Relaxed structures from a DFT study of these cases:
- O on N's site with added H near the interface of pseudomorphic Al0.25Ga0.75N on GaN(0001)
- O on N's site near the interface of pseudomorphic Al0.25Ga0.75N on GaN(0001)

They can include metastable forms and reference structures, such as a clean host or a free molecule. Learned potentials proposed many of the starting structures, and made any amorphous part.

A periodic cell (Al20Ga140HN159O, charge +1, net moment 1 μB), relaxed in r2SCAN:
321
Lattice="12.7344 0 0 0 11.0283 0 0 0 25.7721" pbc="T T T"
N 3.182 1.838 0.671
N 6.365 1.84 0.716
N 9.549 1.838 0.67
N 12.733 1.84 0.716
N 1.589 4.594 0.716
N 4.775 4.594 0.716
N 7.955 4.594 0.715
N 11.143 4.594 0.715
N 3.182 7.354 0.716
N 6.365 7.353 0.67
N 9.549 7.354 0.715
N 12.733 7.353 0.67
N 1.592 10.109 0.716
N 4.772 10.109 0.716
N 7.959 10.109 0.715
N 11.139 10.109 0.715
Ga 1.595 0.922 1.343
Ga 4.768 0.922 1.343
Ga 7.962 0.922 1.342
Ga 11.135 0.922 1.342
Ga 3.182 3.67 1.343
Ga 9.549 3.67 1.342
Ga 1.585 6.437 1.343
Ga 4.779 6.437 1.342
Ga 7.952 6.437 1.342
Ga 11.146 6.437 1.342
Ga 6.365 9.184 1.342
Ga 12.732 9.184 1.343
Ga 6.365 3.676 1.354
Ga 12.732 3.676 1.354
Ga 3.182 9.191 1.355
Ga 9.549 9.191 1.353
N 1.592 0.92 3.297
N 4.772 0.92 3.297
N 7.959 0.92 3.297
N 11.139 0.92 3.297
N 3.182 3.674 3.297
N 6.365 3.676 3.304
N 9.549 3.674 3.296
N 12.733 3.676 3.304
N 1.588 6.435 3.297
N 4.775 6.435 3.297
N 7.955 6.435 3.296
N 11.143 6.435 3.296
N 3.182 9.191 3.304
N 6.365 9.189 3.297
N 9.549 9.191 3.304
N 12.732 9.189 3.297
Ga 3.182 1.838 3.937
Ga 6.366 1.837 3.933
Ga 9.549 1.838 3.936
Ga 12.733 1.837 3.933
Ga 1.591 4.596 3.933
Ga 4.773 4.596 3.933
Ga 7.958 4.596 3.932
Ga 11.14 4.596 3.933
Ga 3.182 7.352 3.933
Ga 6.366 7.353 3.936
Ga 9.549 7.352 3.932
Ga 12.732 7.353 3.936
Ga 1.589 10.11 3.934
Ga 4.774 10.11 3.933
Ga 7.957 10.11 3.933
Ga 11.142 10.11 3.933
N 3.182 1.838 5.892
N 6.366 1.838 5.89
N 9.55 1.838 5.891
N 12.733 1.838 5.89
N 1.59 4.596 5.89
N 4.773 4.596 5.89
N 7.958 4.596 5.889
N 11.141 4.596 5.889
N 3.182 7.353 5.889
N 6.366 7.353 5.89
N 9.55 7.353 5.888
N 12.733 7.353 5.891
N 1.59 10.11 5.89
N 4.774 10.11 5.89
N 7.957 10.11 5.889
N 11.142 10.11 5.89
Ga 1.589 0.919 6.523
Ga 4.774 0.919 6.522
Ga 7.958 0.919 6.522
Ga 11.142 0.919 6.523
Ga 3.182 3.677 6.522
Ga 6.366 3.677 6.521
Ga 9.55 3.677 6.521
Ga 12.732 3.676 6.522
Ga 1.59 6.434 6.522
Ga 4.774 6.434 6.521
Ga 7.958 6.434 6.521
Ga 11.14 6.434 6.522
Ga 3.181 9.191 6.523
Ga 6.366 9.191 6.521
Ga 9.55 9.191 6.522
Ga 12.733 9.191 6.524
N 1.59 0.919 8.482
N 4.774 0.919 8.481
N 7.958 0.919 8.479
N 11.142 0.92 8.482
N 3.181 3.677 8.481
N 6.366 3.677 8.482
N 9.55 3.676 8.478
N 12.732 3.675 8.483
N 1.59 6.434 8.479
N 4.774 6.434 8.479
N 7.958 6.435 8.478
N 11.141 6.434 8.479
N -0.001 9.192 8.482
N 3.18 9.191 8.483
N 6.367 9.19 8.479
N 9.55 9.191 8.482
Ga -0.001 1.837 9.114
Ga 3.182 1.838 9.107
Ga 6.367 1.837 9.108
Ga 9.55 1.839 9.109
Ga 1.589 4.598 9.108
Ga 4.773 4.597 9.108
Ga 7.961 4.598 9.107
Ga 11.139 4.597 9.111
Ga 3.182 7.351 9.11
Ga 6.367 7.352 9.108
Ga 9.55 7.352 9.111
Ga 12.732 7.354 9.109
Ga 1.589 10.111 9.114
Ga 4.776 10.107 9.108
Ga 7.957 10.11 9.111
Ga 11.142 10.111 9.112
N 0.002 1.835 11.079
N 3.183 1.839 11.069
N 6.367 1.835 11.071
N 9.551 1.839 11.067
N 1.588 4.6 11.07
N 4.771 4.597 11.071
N 7.964 4.599 11.066
N 11.139 4.598 11.071
N 3.182 7.349 11.072
N 6.367 7.351 11.066
N 9.55 7.351 11.071
N 12.732 7.355 11.067
N 1.589 10.115 11.079
N 4.777 10.106 11.07
N 7.956 10.111 11.072
N 11.143 10.112 11.073
Ga 1.595 0.923 11.71
Ga 4.774 0.915 11.687
Ga 7.962 0.919 11.702
Ga 11.139 0.92 11.704
Ga 3.178 3.679 11.687
Ga 6.371 3.679 11.679
Ga 9.55 3.676 11.703
Ga 12.729 3.678 11.691
Ga 1.586 6.438 11.701
Ga 4.776 6.436 11.701
Ga 7.958 6.435 11.703
Ga 11.142 6.436 11.704
Ga 3.182 9.188 11.691
Ga 6.369 9.186 11.702
Ga 9.55 9.191 11.693
Ga 12.731 9.19 11.704
N 6.383 3.686 13.628
N 12.726 3.678 13.645
N 3.179 9.184 13.646
N 9.55 9.193 13.645
N 1.638 0.947 13.694
N 4.742 0.909 13.661
N 7.99 0.937 13.669
N 11.113 0.938 13.671
N 9.551 3.641 13.668
N 3.157 3.653 13.661
N 1.556 6.455 13.669
N 4.804 6.451 13.669
N 7.929 6.453 13.668
N 11.172 6.454 13.668
N 0 9.159 13.671
N 6.369 9.15 13.668
Al 3.204 1.851 14.241
Ga 6.372 1.841 14.265
Al 9.552 1.841 14.267
Ga 12.731 1.843 14.274
Ga 1.572 4.606 14.27
Ga 4.779 4.596 14.265
Ga 7.967 4.601 14.279
Ga 11.137 4.599 14.281
Ga 3.18 7.348 14.28
Al 6.37 7.349 14.267
Ga 9.55 7.355 14.281
Al 12.729 7.356 14.266
Ga 1.592 10.107 14.274
Ga 4.776 10.088 14.27
Ga 7.96 10.108 14.28
Ga 11.14 10.111 14.281
H 4.749 2.742 15.083
O 3.141 1.814 16.169
N 9.551 1.842 16.164
N 0.002 1.877 16.238
N 1.559 4.568 16.235
N 7.925 4.578 16.239
N 11.173 4.577 16.241
N 12.732 7.349 16.164
N 3.179 7.39 16.241
N 6.365 7.354 16.164
N 9.549 7.387 16.24
N 1.624 10.093 16.239
N 4.734 10.095 16.236
N 7.989 10.091 16.241
N 11.111 10.092 16.241
N 6.373 1.869 16.252
N 4.803 4.588 16.253
Ga 11.124 0.92 16.849
Ga 9.549 3.673 16.849
Al 12.724 3.678 16.848
Ga 1.578 6.446 16.849
Ga 7.955 6.437 16.849
Ga 11.143 6.435 16.849
Al 3.178 9.186 16.848
Ga 6.376 9.177 16.849
Al 9.55 9.187 16.844
Ga 12.722 9.173 16.849
Ga 1.506 0.871 16.88
Ga 4.847 0.871 16.881
Ga 7.988 0.913 16.855
Al 6.376 3.683 16.855
Ga 3.176 3.764 16.881
Ga 4.782 6.462 16.856
N 6.365 3.677 18.738
N 12.732 3.676 18.734
N 3.18 9.19 18.734
N 9.548 9.191 18.733
N 1.625 0.94 18.798
N 4.733 0.941 18.795
N 7.99 0.938 18.806
N 11.109 0.939 18.802
N 3.18 3.63 18.796
N 9.548 3.638 18.803
N 1.557 6.449 18.802
N 4.805 6.453 18.807
N 7.923 6.453 18.803
N 11.174 6.453 18.802
N -0.001 9.152 18.802
N 6.362 9.154 18.801
Al 3.179 1.836 19.419
Al 9.55 1.84 19.415
Ga 6.373 1.85 19.421
Ga 12.723 1.851 19.423
Ga 1.573 4.594 19.423
Ga 4.788 4.595 19.422
Ga 7.956 4.596 19.418
Ga 11.143 4.595 19.416
Ga 3.179 7.357 19.42
Al 6.368 7.353 19.415
Ga 9.549 7.36 19.415
Al 12.73 7.351 19.413
Ga 1.595 10.096 19.423
Ga 4.765 10.095 19.422
Ga 7.965 10.104 19.418
Ga 11.133 10.105 19.416
N 3.181 1.838 21.296
N 9.549 1.838 21.299
N -0.001 7.352 21.297
N 6.365 7.353 21.299
N -0.001 1.876 21.369
N 6.363 1.875 21.367
N 1.558 4.575 21.368
N 4.804 4.575 21.367
N 7.923 4.576 21.369
N 11.174 4.576 21.368
N 3.181 7.391 21.369
N 9.549 7.39 21.367
N 1.623 10.092 21.369
N 4.74 10.092 21.368
N 7.989 10.09 21.368
N 11.108 10.09 21.367
Ga 1.596 0.923 21.983
Ga 4.767 0.923 21.983
Ga 7.965 0.922 21.98
Ga 11.133 0.922 21.981
Ga 3.181 3.668 21.983
Al 6.366 3.677 21.98
Ga 9.549 3.669 21.98
Al 12.731 3.677 21.981
Ga 1.582 6.438 21.981
Ga 4.78 6.439 21.981
Ga 7.951 6.438 21.98
Ga 11.147 6.437 21.979
Al 3.181 9.19 21.982
Ga 6.366 9.182 21.981
Al 9.549 9.19 21.979
Ga 12.73 9.182 21.98
N 1.625 0.94 23.931
N 4.738 0.939 23.931
N 7.991 0.94 23.93
N 11.106 0.939 23.931
N 3.181 3.635 23.931
N 9.549 3.636 23.931
N 6.364 3.676 23.867
N 12.733 3.676 23.868
N 1.555 6.453 23.931
N 4.808 6.453 23.93
N 7.922 6.454 23.93
N 11.176 6.454 23.93
N 3.181 9.191 23.868
N 6.364 9.15 23.931
N 9.549 9.191 23.867
N 12.733 9.15 23.93
Al 3.182 1.838 24.549
Ga 6.366 1.843 24.54
Al 9.549 1.839 24.547
Ga 12.732 1.843 24.54
Ga 1.585 4.593 24.54
Ga 4.778 4.593 24.54
Ga 7.953 4.593 24.538
Ga 11.144 4.594 24.538
Ga 3.182 7.357 24.539
Al 6.365 7.352 24.547
Ga 9.549 7.357 24.538
Al 12.732 7.352 24.547
Ga 1.593 10.107 24.54
Ga 4.769 10.107 24.54
Ga 7.961 10.107 24.538
Ga 11.136 10.107 24.539

A periodic cell (Al20Ga140HN159O, charge +2), relaxed in r2SCAN:
321
Lattice="12.7344 0 0 0 11.0283 0 0 0 25.7721" pbc="T T T"
N 0.001 1.837 0.722
N 3.184 1.835 0.678
N 6.367 1.836 0.72
N 9.551 1.834 0.674
N 1.591 4.591 0.723
N 4.777 4.591 0.722
N 7.957 4.591 0.719
N 11.145 4.591 0.721
N 0.001 7.348 0.676
N 6.367 7.349 0.674
N 3.184 7.35 0.722
N 9.551 7.351 0.719
N 1.594 10.105 0.723
N 4.774 10.105 0.72
N 7.961 10.105 0.716
N 11.141 10.105 0.72
Ga 1.597 0.919 1.347
Ga 4.771 0.919 1.345
Ga 7.964 0.918 1.342
Ga 11.137 0.919 1.344
Ga 3.184 3.667 1.347
Ga 9.551 3.667 1.343
Ga 1.587 6.433 1.347
Ga 4.781 6.433 1.346
Ga 7.954 6.433 1.342
Ga 11.148 6.433 1.345
Ga -0.001 9.18 1.345
Ga 6.368 9.181 1.342
Ga 0 3.673 1.358
Ga 6.367 3.673 1.356
Ga 3.185 9.186 1.357
Ga 9.55 9.187 1.353
N 1.594 0.918 3.303
N 4.773 0.917 3.3
N 7.961 0.916 3.296
N 11.142 0.917 3.299
N 0.002 3.674 3.31
N 3.183 3.671 3.304
N 6.367 3.673 3.307
N 9.552 3.671 3.299
N 1.591 6.43 3.303
N 4.777 6.431 3.302
N 7.957 6.431 3.296
N 11.145 6.431 3.301
N 0 9.184 3.3
N 3.185 9.186 3.308
N 6.368 9.185 3.297
N 9.55 9.188 3.304
Ga 0 1.835 3.933
Ga 3.185 1.836 3.937
Ga 6.369 1.833 3.928
Ga 9.55 1.834 3.931
Ga 1.593 4.592 3.935
Ga 4.775 4.591 3.933
Ga 7.96 4.593 3.927
Ga 11.142 4.592 3.932
Ga 0.001 7.349 3.935
Ga 3.184 7.348 3.933
Ga 9.55 7.349 3.927
Ga 6.369 7.35 3.931
Ga 1.591 10.106 3.927
Ga 4.778 10.106 3.928
Ga 7.959 10.107 3.929
Ga 11.143 10.106 3.928
N 0 1.837 5.895
N 3.186 1.837 5.898
N 6.37 1.834 5.887
N 9.55 1.834 5.888
N 1.593 4.592 5.9
N 4.775 4.59 5.895
N 7.96 4.594 5.885
N 11.145 4.59 5.894
N 0.003 7.349 5.896
N 3.182 7.349 5.895
N 6.37 7.351 5.888
N 9.55 7.35 5.885
N 1.593 10.107 5.885
N 4.778 10.106 5.887
N 7.959 10.107 5.888
N 11.142 10.106 5.886
Ga 1.592 0.913 6.51
Ga 4.782 0.914 6.512
Ga 7.96 0.914 6.516
Ga 11.139 0.914 6.511
Ga 0.001 3.674 6.522
Ga 3.184 3.674 6.523
Ga 6.372 3.671 6.511
Ga 9.548 3.671 6.51
Ga 1.593 6.429 6.522
Ga 4.78 6.432 6.509
Ga 7.96 6.43 6.514
Ga 11.139 6.432 6.508
Ga 0 9.192 6.51
Ga 3.185 9.192 6.511
Ga 6.37 9.188 6.515
Ga 9.55 9.187 6.514
N 1.593 0.91 8.472
N 4.783 0.914 8.474
N 7.959 0.916 8.478
N 11.137 0.914 8.472
N 0.004 3.674 8.504
N 3.182 3.674 8.504
N 6.373 3.67 8.475
N 9.547 3.67 8.47
N 1.593 6.428 8.501
N 4.783 6.433 8.469
N 7.96 6.429 8.475
N 11.136 6.434 8.467
N -0.001 9.195 8.472
N 3.186 9.195 8.475
N 6.37 9.188 8.477
N 9.55 9.187 8.478
Ga 3.188 1.816 9.082
Ga 6.372 1.833 9.104
Ga 9.549 1.835 9.101
Ga 12.732 1.816 9.085
Ga 1.593 4.593 9.112
Ga 4.793 4.6 9.083
Ga 7.962 4.594 9.1
Ga 11.125 4.601 9.083
Ga 3.201 7.359 9.081
Ga 6.375 7.352 9.1
Ga 9.547 7.351 9.103
Ga 12.719 7.36 9.079
Ga 1.591 10.103 9.102
Ga 4.784 10.107 9.103
Ga 7.96 10.108 9.105
Ga 11.139 10.107 9.101
N 3.191 1.803 11.05
N 4.803 4.604 11.05
N 11.113 4.605 11.045
N 3.21 7.368 11.045
N 12.71 7.37 11.039
N 6.369 1.834 11.073
N 9.551 1.838 11.064
N 12.731 1.801 11.051
N 7.963 4.598 11.065
N 9.549 7.348 11.066
N 6.373 7.351 11.062
N 1.59 10.105 11.072
N 4.787 10.108 11.071
N 7.959 10.109 11.069
N 11.138 10.107 11.066
N 1.597 4.594 11.179
Ga 3.271 3.623 11.607
Ga 12.647 3.624 11.603
Ga 1.591 6.535 11.607
Ga 1.593 0.908 11.696
Ga 4.791 0.905 11.701
Ga 7.964 0.914 11.7
Ga 11.126 0.904 11.7
Ga 6.387 3.673 11.688
Ga 9.537 3.671 11.701
Ga 4.789 6.439 11.693
Ga 7.96 6.433 11.7
Ga 11.135 6.436 11.697
Ga 3.194 9.201 11.687
Ga 6.376 9.183 11.7
Ga 9.547 9.185 11.69
Ga 12.723 9.2 11.699
Ga 1.594 4.599 13.526
N 3.213 3.618 13.631
N 6.369 3.675 13.642
N 12.7 3.654 13.591
N 1.564 6.486 13.61
N 3.185 9.186 13.643
N 9.552 9.187 13.643
N 1.628 0.94 13.681
N 4.739 0.938 13.685
N 7.991 0.934 13.667
N 11.115 0.935 13.668
N 9.554 3.64 13.666
N 4.804 6.447 13.662
N 7.93 6.448 13.666
N 11.178 6.447 13.662
N 0.001 9.152 13.666
N 6.368 9.152 13.667
Al 3.183 1.83 14.232
Ga 6.378 1.838 14.273
Al 9.551 1.837 14.267
Ga 12.73 1.832 14.275
Ga 4.79 4.602 14.27
Ga 7.964 4.596 14.282
Ga 11.136 4.601 14.284
Ga 3.193 7.35 14.28
Al 6.373 7.35 14.266
Ga 9.55 7.351 14.282
Al 12.728 7.35 14.265
Ga 1.591 10.098 14.273
Ga 4.78 10.099 14.273
Ga 7.962 10.105 14.281
Ga 11.139 10.105 14.281
H 1.568 4.591 15.456
O 3.181 1.851 16.131
N 9.552 1.838 16.163
N 0.008 1.879 16.236
N 6.36 1.875 16.235
N 4.803 4.561 16.231
N 7.927 4.575 16.238
N 11.179 4.571 16.24
N 0.009 7.344 16.162
N 6.363 7.344 16.162
N 3.18 7.383 16.238
N 9.555 7.382 16.238
N 1.631 10.097 16.235
N 4.738 10.093 16.234
N 7.989 10.088 16.239
N 11.114 10.088 16.238
N 1.562 4.562 16.464
Al 9.55 9.183 16.846
Ga 1.514 0.873 16.884
Ga 4.86 0.866 16.88
Ga 7.978 0.914 16.852
Ga 11.119 0.911 16.854
Al 12.676 3.646 16.913
Ga 3.24 3.72 16.931
Al 6.38 3.675 16.851
Ga 9.544 3.668 16.854
Ga 4.787 6.443 16.858
Ga 7.957 6.434 16.853
Ga 11.146 6.433 16.858
Ga 1.583 6.501 16.912
Al 3.186 9.187 16.852
Ga 6.379 9.169 16.852
Ga 12.723 9.176 16.854
N 6.365 3.674 18.734
N 3.184 9.184 18.734
N 9.55 9.187 18.733
N 1.632 0.939 18.796
N 4.734 0.938 18.792
N 7.989 0.936 18.801
N 11.112 0.934 18.802
N 3.191 3.621 18.828
N 9.55 3.636 18.804
N 12.723 3.666 18.775
N 4.806 6.444 18.805
N 7.925 6.449 18.802
N 11.178 6.449 18.807
N 1.56 6.455 18.838
N 0.002 9.149 18.802
N 6.364 9.149 18.8
Al 3.185 1.825 19.439
Ga 6.376 1.848 19.427
Al 9.55 1.836 19.419
Ga 12.724 1.836 19.446
Ga 1.575 4.589 19.448
Ga 4.799 4.593 19.445
Ga 7.955 4.592 19.423
Ga 11.134 4.595 19.441
Al 6.37 7.348 19.419
Ga 3.191 7.357 19.441
Ga 9.549 7.357 19.421
Al 12.727 7.353 19.436
Ga 1.599 10.09 19.429
Ga 4.769 10.092 19.427
Ga 7.966 10.101 19.42
Ga 11.133 10.1 19.423
N 3.183 1.83 21.308
N 9.551 1.834 21.3
N 6.366 7.348 21.299
N 12.732 7.35 21.312
N 0.002 1.868 21.382
N 6.365 1.872 21.369
N 1.561 4.571 21.383
N 4.808 4.572 21.381
N 7.925 4.572 21.37
N 11.173 4.574 21.382
N 3.186 7.388 21.381
N 9.55 7.386 21.37
N 1.625 10.087 21.371
N 4.742 10.088 21.369
N 7.991 10.087 21.368
N 11.11 10.086 21.37
Ga 1.599 0.916 21.998
Ga 4.771 0.917 21.993
Ga 7.967 0.918 21.985
Ga 11.131 0.916 21.991
Ga 3.185 3.663 21.997
Al 6.37 3.672 21.99
Ga 9.548 3.663 21.99
Al 12.731 3.672 21.994
Ga 1.584 6.437 21.994
Ga 4.785 6.436 21.995
Ga 7.952 6.434 21.985
Ga 11.146 6.436 21.994
Al 3.184 9.188 21.991
Ga 6.369 9.178 21.985
Al 9.55 9.186 21.984
Ga 12.732 9.18 21.991
N 1.627 0.935 23.941
N 4.741 0.935 23.937
N 7.993 0.936 23.932
N 11.107 0.935 23.937
N 3.184 3.631 23.94
N 9.55 3.632 23.937
N 0 3.672 23.877
N 6.367 3.672 23.874
N 1.557 6.449 23.939
N 4.81 6.449 23.939
N 7.924 6.449 23.934
N 11.177 6.45 23.939
N 0 9.148 23.938
N 6.366 9.146 23.933
N 3.183 9.188 23.875
N 9.551 9.187 23.87
Ga -0.001 1.839 24.547
Ga 6.369 1.839 24.545
Ga 1.587 4.589 24.548
Ga 4.78 4.589 24.547
Ga 7.955 4.59 24.544
Ga 11.146 4.589 24.546
Ga 3.184 7.354 24.547
Ga 9.55 7.354 24.544
Ga 1.596 10.103 24.549
Ga 4.772 10.103 24.546
Ga 7.963 10.103 24.541
Ga 11.137 10.103 24.545
Al 3.184 1.834 24.557
Al 9.55 1.834 24.552
Al 0 7.349 24.554
Al 6.368 7.349 24.552

A periodic cell (Al20Ga140HN159O, charge +2), relaxed in r2SCAN:
321
Lattice="12.7344 0 0 0 11.0283 0 0 0 25.7721" pbc="T T T"
N 0 1.839 0.717
N 3.183 1.838 0.673
N 6.366 1.839 0.718
N 9.55 1.838 0.671
N 1.59 4.594 0.717
N 4.776 4.594 0.718
N 7.957 4.594 0.717
N 11.144 4.594 0.716
N 0 7.352 0.671
N 3.183 7.354 0.719
N 6.367 7.352 0.672
N 9.55 7.354 0.715
N 1.593 10.108 0.717
N 4.773 10.109 0.718
N 7.96 10.108 0.717
N 11.14 10.108 0.717
Ga 1.596 0.922 1.347
Ga 4.769 0.922 1.347
Ga 7.964 0.922 1.345
Ga 11.136 0.922 1.345
Ga 3.183 3.67 1.347
Ga 9.55 3.67 1.345
Ga 1.585 6.436 1.346
Ga 4.78 6.436 1.346
Ga 7.954 6.436 1.345
Ga 11.147 6.436 1.344
Ga -0.001 9.184 1.345
Ga 6.367 9.184 1.346
Ga -0.001 3.676 1.357
Ga 6.367 3.676 1.357
Ga 3.183 9.19 1.358
Ga 9.55 9.19 1.356
N 1.593 0.92 3.299
N 4.772 0.92 3.299
N 7.959 0.92 3.297
N 11.139 0.92 3.297
N -0.001 3.676 3.305
N 3.182 3.674 3.299
N 6.366 3.676 3.305
N 9.549 3.674 3.297
N 1.589 6.434 3.298
N 4.776 6.434 3.298
N 7.956 6.435 3.297
N 11.143 6.434 3.296
N -0.001 9.188 3.297
N 3.182 9.191 3.306
N 6.366 9.188 3.298
N 9.549 9.19 3.304
Ga 3.182 1.838 3.938
Ga 6.366 1.837 3.933
Ga 9.549 1.838 3.935
Ga 12.733 1.837 3.933
Ga 1.591 4.596 3.933
Ga 4.773 4.596 3.933
Ga 7.959 4.596 3.932
Ga 11.14 4.596 3.931
Ga 3.182 7.351 3.932
Ga 6.366 7.353 3.935
Ga 9.549 7.351 3.932
Ga 12.733 7.352 3.935
Ga 1.589 10.11 3.933
Ga 4.775 10.11 3.933
Ga 7.957 10.11 3.932
Ga 11.142 10.11 3.931
N 3.182 1.839 5.894
N 6.365 1.838 5.89
N 9.548 1.839 5.89
N 12.733 1.838 5.89
N 1.591 4.596 5.89
N 4.773 4.596 5.891
N 7.958 4.596 5.888
N 11.14 4.596 5.887
N 3.182 7.353 5.888
N 6.366 7.353 5.89
N 9.549 7.352 5.888
N 12.732 7.353 5.889
N 1.59 10.11 5.89
N 4.774 10.111 5.891
N 7.957 10.11 5.888
N 11.14 10.11 5.888
Ga 1.589 0.919 6.519
Ga 4.774 0.919 6.519
Ga 7.957 0.919 6.517
Ga 11.14 0.919 6.516
Ga 3.182 3.677 6.519
Ga 6.366 3.677 6.517
Ga 9.549 3.677 6.517
Ga 12.731 3.677 6.515
Ga 1.59 6.435 6.516
Ga 4.774 6.435 6.516
Ga 7.958 6.434 6.517
Ga 11.14 6.433 6.516
Ga 3.182 9.191 6.516
Ga 6.366 9.191 6.518
Ga 9.549 9.19 6.516
Ga 12.731 9.191 6.516
N 1.589 0.92 8.483
N 4.773 0.92 8.483
N 7.956 0.919 8.478
N 11.138 0.919 8.476
N 3.181 3.677 8.483
N 6.366 3.677 8.48
N 9.548 3.677 8.477
N 12.73 3.678 8.478
N 1.589 6.436 8.476
N 4.774 6.436 8.477
N 7.957 6.434 8.477
N 11.139 6.434 8.476
N 3.182 9.191 8.48
N 6.365 9.191 8.478
N 9.547 9.191 8.479
N 12.73 9.191 8.476
Ga 3.181 1.839 9.1
Ga 6.368 1.839 9.1
Ga 9.547 1.84 9.099
Ga 12.727 1.839 9.096
Ga 1.586 4.6 9.096
Ga 4.776 4.599 9.097
Ga 7.959 4.598 9.102
Ga 11.137 4.598 9.101
Ga 3.182 7.351 9.1
Ga 6.367 7.353 9.1
Ga 9.548 7.352 9.102
Ga 12.729 7.353 9.098
Ga 1.587 10.106 9.097
Ga 4.775 10.108 9.1
Ga 7.957 10.11 9.102
Ga 11.139 10.11 9.101
N 3.18 1.84 11.079
N 6.367 1.838 11.071
N 9.546 1.84 11.062
N 12.724 1.839 11.064
N 1.585 4.603 11.064
N 4.777 4.603 11.064
N 7.96 4.598 11.067
N 11.137 4.597 11.067
N 3.182 7.351 11.067
N 6.367 7.354 11.063
N 9.548 7.35 11.066
N 12.729 7.353 11.061
N 1.585 10.104 11.064
N 4.776 10.109 11.071
N 7.955 10.112 11.068
N 11.14 10.111 11.066
Ga 1.572 0.911 11.661
Ga 4.782 0.915 11.67
Ga 7.962 0.919 11.69
Ga 11.131 0.918 11.685
Ga 3.181 3.696 11.661
Ga 6.369 3.681 11.679
Ga 9.548 3.676 11.692
Ga 12.727 3.68 11.677
Ga 1.585 6.442 11.685
Ga 4.777 6.441 11.689
Ga 7.958 6.434 11.693
Ga 11.139 6.434 11.692
Ga 3.18 9.189 11.678
Ga 6.37 9.187 11.69
Ga 9.548 9.188 11.682
Ga 12.725 9.186 11.688
N 1.606 0.93 13.644
N -0.001 3.676 13.642
N 3.181 3.657 13.645
N 6.365 3.677 13.642
N 3.181 9.193 13.642
N 9.547 9.189 13.639
N 4.745 0.936 13.676
N 7.986 0.937 13.664
N 11.102 0.933 13.659
N 9.549 3.642 13.662
N 11.17 6.449 13.661
N 1.559 6.46 13.66
N 4.805 6.455 13.662
N 7.927 6.45 13.662
N 6.366 9.157 13.665
N 12.728 9.155 13.661
Al 3.177 1.841 14.063
Al 9.546 1.843 14.25
Ga 12.71 1.834 14.241
Ga 1.583 4.616 14.241
Ga 4.781 4.604 14.249
Al 6.372 7.352 14.25
Ga 1.583 10.1 14.249
Ga 6.375 1.844 14.252
Ga 7.963 4.599 14.27
Ga 11.136 4.598 14.27
Ga 3.184 7.353 14.267
Ga 9.549 7.351 14.27
Al 12.725 7.352 14.251
Ga 4.776 10.1 14.252
Ga 7.961 10.109 14.267
Ga 11.135 10.106 14.267
H 2.051 2.486 15.836
O 2.897 2.003 15.982
N 9.554 1.849 16.151
N 0.011 1.876 16.228
N 6.368 1.881 16.228
N 1.564 4.568 16.228
N 4.829 4.592 16.224
N 7.929 4.574 16.234
N 11.174 4.574 16.233
N 6.378 7.35 16.151
N 12.725 7.341 16.151
N 3.185 7.384 16.235
N 9.551 7.388 16.233
N 1.619 10.061 16.224
N 4.74 10.084 16.229
N 7.99 10.096 16.234
N 11.112 10.095 16.233
Ga 8.012 0.918 16.847
Ga 11.109 0.92 16.843
Ga 9.551 3.677 16.847
Ga 7.965 6.431 16.845
Ga 11.137 6.43 16.845
Ga 1.569 6.462 16.843
Ga 4.802 6.472 16.846
Ga 6.404 9.148 16.847
Ga 12.702 9.147 16.845
Al 9.552 9.185 16.838
Ga 1.387 0.756 16.945
Al 6.382 3.688 16.851
Al 12.714 3.687 16.857
Ga 3.22 3.93 16.944
Al 3.179 9.175 16.851
Ga 5.055 0.756 16.96
N 0.001 3.675 18.735
N 6.368 3.677 18.733
N 3.182 9.186 18.733
N 9.55 9.192 18.727
N 1.625 0.929 18.809
N 4.746 0.934 18.803
N 7.991 0.94 18.796
N 11.113 0.939 18.793
N 3.19 3.641 18.809
N 9.552 3.637 18.798
N 1.558 6.447 18.794
N 4.811 6.45 18.797
N 7.927 6.453 18.797
N 11.175 6.451 18.797
N 0.001 9.15 18.795
N 6.365 9.153 18.796
Al 3.183 1.837 19.413
Al 9.554 1.842 19.417
Ga 6.394 1.866 19.445
Ga 12.715 1.857 19.439
Ga 1.565 4.599 19.439
Ga 4.809 4.603 19.447
Ga 7.963 4.598 19.42
Ga 11.141 4.597 19.422
Ga 3.183 7.349 19.422
Al 6.374 7.35 19.418
Al 12.729 7.348 19.416
Ga 9.552 7.361 19.416
Ga 1.597 10.074 19.446
Ga 4.765 10.071 19.445
Ga 7.97 10.104 19.42
Ga 11.133 10.103 19.418
N 3.185 1.836 21.284
N 9.552 1.837 21.296
N 0.002 7.351 21.295
N 6.367 7.352 21.297
N 0.002 1.875 21.372
N 6.367 1.876 21.374
N 1.56 4.574 21.372
N 4.81 4.576 21.377
N 7.926 4.575 21.366
N 11.176 4.575 21.367
N 3.184 7.388 21.366
N 9.551 7.39 21.364
N 1.625 10.087 21.376
N 4.742 10.089 21.374
N 7.991 10.091 21.365
N 11.111 10.09 21.364
Ga 1.6 0.922 21.99
Ga 4.768 0.923 21.991
Ga 7.971 0.92 21.99
Ga 11.133 0.919 21.988
Ga 3.184 3.666 21.99
Al 6.372 3.679 21.994
Ga 9.552 3.667 21.985
Al 12.731 3.677 21.99
Ga 1.584 6.439 21.99
Ga 4.784 6.441 21.992
Ga 7.954 6.437 21.984
Ga 11.148 6.437 21.984
Al 3.183 9.185 21.994
Ga 6.373 9.18 21.99
Al 9.551 9.188 21.982
Ga 12.729 9.178 21.989
N 1.628 0.939 23.931
N 4.74 0.939 23.931
N 7.994 0.939 23.932
N 11.108 0.938 23.931
N 3.184 3.634 23.931
N 9.551 3.635 23.93
N 0 3.675 23.871
N 6.368 3.676 23.873
N 1.557 6.452 23.933
N 4.81 6.453 23.934
N 7.924 6.453 23.93
N 11.177 6.453 23.93
N -0.001 9.149 23.932
N 6.367 9.15 23.932
N 3.184 9.189 23.873
N 9.55 9.19 23.866
Ga -0.001 1.842 24.545
Ga 6.368 1.842 24.546
Ga 1.587 4.592 24.546
Ga 4.78 4.592 24.546
Ga 7.957 4.593 24.545
Ga 11.146 4.593 24.544
Ga 3.183 7.355 24.548
Ga 9.551 7.357 24.542
Ga 1.595 10.106 24.546
Ga 4.772 10.106 24.547
Ga 7.965 10.106 24.545
Ga 11.137 10.106 24.545
Al 3.184 1.837 24.555
Al 9.551 1.838 24.552
Al -0.001 7.351 24.552
Al 6.368 7.352 24.553
